DFT results

compound & symmetry & system & theory & vt (polycrystal) [km/s] & elastic Debye temperature θD [K] & measured \\
\hline
cubic Y₂ZnCu & Fm3̄m & - & PBEsol & 2.378 & 286.6 & - \\
cubic CaAg₃ & Pm3̄m & - & PET-OMAD-S (machine-learned potential) & 1.016 & 127.7 & - \\
YScCu2 & Fm-3m & - & PET-OMAD-S (machine-learned potential) & 2.232 & 282.8 & - \\
Ba3MgS4 & Pm-3m & - & PBE & 2.583 & 273.5 & - \\
monoclinic Ta₃NbP₄ & C2 & - & PBEsol & 3.509 & 465.7 & - \\
NiCu2Al & P2/m & - & PBEsol & 2.541 & 375.7 & - \\
CuAu-I GaAlAs₂ & - & - & PBEsol & 3.027 & 353.1 & - \\
K2BrCl & P4/mmm & - & PET-OMAD-S (machine-learned potential) & 1.887 & 195.1 & - \\
O3-NaRhO2 & R-3m & +3% biaxial strain in the (0001) plane & PBEsol & 3.454 & 510.4 & - \\
L12 Pd₃Pt & - & - & PBEsol & 2.002 & 275.2 & - \\
rhombohedral ZnGeN₂ & R3̄m & -0.5% (0001) biaxial strain & PBEsol & 3.794 & 597.4 & - \\
tetragonal ScAl₂In & P4/mmm & - & PET-OMAD-S (machine-learned potential) & 3.140 & 392.0 & - \\
cubic Rb₃NaBr₄ & Pm3̄m & - & PBEsol & 1.505 & 149.4 & - \\
CdHg3Te4 & P-43m & - & PBEsol & 1.371 & 140.9 & - \\
zinc-blende LiI & F4̄3m & - & LDA & 1.169 & 126.5 & LiI (NaCl structure, Fm-3m): transverse speed of sound = 1.609 km/s (polycrystal, derived from elastic constants and density, VRH average), Debye temperature = 177 K (298 K, from elastic constants, from room-temperature elastic constants) \\
tetragonal Sc₂InN₃ & I4/mmm & uniaxial strain ∥ [001]: -2.4% & PBEsol & 4.782 & 698.8 & - \\